When amorphous Sn67Ga12W11Zn10 oxide is calculated with r²SCAN with HSE06's shift (remark: a learned potential made the glass), the calculated Tauc gap energy E_T is 2.822 eV and the n (λ = 633 nm) is 2.080. We ran r²SCAN+rVV10 on 79.8HfO2–12.4Al2O3–7.9TiO2 glass (mol%) (remark: a learned potential made the glass) and found that its k_min(300 K) in the Cahill-Pohl model is 0.97 W m-1 K-1, its high-temperature k_min from the Cahill model is 1.1 W m-1 K-1, its longitudinal sound velocity v_l is 5.03 km/s and its S-wave velocity is 2.62 km/s. When 55Ga2O3–45MgO glass (mol%) is calculated with DFT (r2SCAN) (remark: a learned potential made the glass), the static dielectric constant is 11.033. When amorphous Ge27Ag20Ga19Se34 is calculated with r²SCAN+rVV10 (remark: a learned potential made the glass), the vibrational specific heat (harmonic, T = 100 K) is 0.222 J/g·K, the vibrational specific heat (harmonic, T = 150 K) is 0.261 J/g·K, the vibrational specific heat (harmonic, T = 200 K) is 0.279 J/g·K, the vibrational specific heat (harmonic, T = 250 K) is 0.288 J/g·K, the vibrational specific heat (harmonic, T = 300 K) is 0.294 J/g·K and the vibrational specific heat (harmonic, T = 400 K) is 0.299 J/g·K. When 63.9SiO2–19Na2O–17B2O3 glass (mol%) is calculated with r²SCAN+rVV10 (remark: a learned potential made the glass), the vibrational specific heat (harmonic, T = 100 K) is 0.345 J/g·K, the vibrational specific heat (harmonic, T = 150 K) is 0.506 J/g·K, the vibrational specific heat (harmonic, T = 200 K) is 0.635 J/g·K, the vibrational specific heat (harmonic, T = 250 K) is 0.741 J/g·K, the vibrational specific heat (harmonic, T = 300 K) is 0.829 J/g·K and the vibrational specific heat (harmonic, T = 400 K) is 0.966 J/g·K. When Co58Nb16Si16B10 glass is calculated with DFT (r2SCAN) (remark: a learned potential made the glass), the density ρ is 7.90 g cm⁻³. When 60SiO2–40ZnO glass (mol%) is calculated with r²SCAN+rVV10 (remark: a learned potential made the glass), the density ρ is 3.231 g cm⁻³, the Young modulus is 67.731 GPa, the mean number of nearest neighbours around a cation is 4.035, the mean bond distance is 1.768 Å and the formation energy per atom (E_form) is -2.518 eV atom⁻¹. We ran a learned potential on a-Si0.81La0.13Al0.06OxNy (N/(N+O) = 0.09) and found that its density ρ is 2.901 g cm⁻³, its number density is 69.193 atoms/nm³ and its mean cation co-ordination number is 4.347.